Simulation summary

| Compound | Symmetry | Case | Method | Remark | Result |
|---|---|---|---|---|---|
| BaTiS4 (001) | C2/c | 8.3 Å thick film | GGA-PBEsol | - | surface energy per unit area 0.33 J m⁻² |
| Au4Ag3CdIn | Cm | - | optB88-vdW | doubtful: it includes the strain energy of another functional's geometry | E_f -0.11 eV/atom |